Calculated properties

Ni2Ge3O8 in C2/m, (110) surface, 14.6 Å film by r²SCAN -> surface energy 1.38 J/m²
Rb2HOBr in P21/m, (100) surface, 13.1 Å film by PBEsol+D3(BJ) -> ionization potential 4.25 eV
Ca<sub>3</sub>Ga<sub>2</sub>Ge<sub>2</sub> in #71 by GAM (remark: doubtful: it includes the strain energy of another functional's geometry) -> formation energy -0.23 eV per atom
La4AsTe3 in R-3m by GGA-PBEsol -> formation energy -1.62 eV per atom